Simulation summary

interstitial In near the interface of amorphous HfO2 on amorphous In3GaZn2O8, 0.5 Å into the amorphous HfO2 from interface 1, bonded to 5 O at charge +3, bonded to 5 O + 1 Zn at charge +1 | HSE06 (remark: one site in one model; a metastable level; includes a wider rearrangement of the stack; the defect moves or rebonds away from this site; not converged with the cell's size; this method missed its lab check; includes rebonding) | vertical charge transition level above the VBM of amorphous In3GaZn2O8 (charge +2 → +1) 2.44 eV | E(q = +1, geometry of q = +2) − E(q = +1, relaxed geometry) 0.99 eV | vertical charge transition level above the VBM of amorphous In3GaZn2O8 (charge +1 → +2) 0.42 eV | E(q = +2, geometry of q = +1) − E(q = +2, relaxed geometry) 1.02 eV | offset ΔQ of the potential energy minima in the configuration coordinate diagram, +2/+1 8.3 amu^½ Å
m-ZrO2, vacancy–La complex (V_{O}–La_{Zr}), charge -2, spin 1/2, on the O site with 3 Zr at a mean 2.09 Å, about C1 symmetry, nucleus: Zr with 6 O at 2.16 to 2.46 Å, with the most spin | HSE06 (remark: hardly checked against measurements for such a metal; the orbital term is left out, and may be large; the isotropic part lacks core polarization) | b(⁹¹Zr) (axial hf coupling, A∥ = a + 2b) 12.9 MHz
chlorine-passivated Si0.5Ge0.5(100)-2×1 surface (one Cl on each dimer atom), surface Si atom (bonded to 2 Si and Ge, and to F of the adsorbate; 3.5 Å below the adsorbate-free surface's top heavy atom) beside reacted F2 (split into 2 × F (on Si)), adsorption density 0.82 nm⁻² | r2SCAN+rVV10 (remark: one random arrangement of the alloy; other products may be lower) | shortest Si-Si bond distance 2.34 Å | longest Si–Si bond 2.35 Å | r(Si-Ge) 2.39 Å | Si–F bond length to the adsorbate 1.63 Å
corundum (Al2O3), C–C complex (C_{O}–C_{O}), charge -1, spin 1/2, about C1 symmetry, nucleus: Al with 5 O at 1.87 to 2.05 Å and 1 C at 1.92 Å, 2.76 Å from the atom with the most spin | r2SCAN on HSE06 geometries (remark: the isotropic part lacks core polarization) | ²⁷Al Fermi contact coupling A_iso 175 MHz | ²⁷Al anisotropic hyperfine constant b (A∥ = a + 2b) 8.78 MHz